{"formula": "spinel dimagnesium silicate", "case": "-0.8% uniaxial strain along [110]", "xc": "PBEsol", "lowest optical phonon at the zone centre (negative if imaginary) [cm⁻¹]": 200.6, "mean electronic relative permittivity": 3.056, "long-wavelength refractive index (mean over directions)": 1.748, "expt.": "unstrained Mg2SiO4 (olivine): refractive index 1.651 (at 589 nm, mean index)"}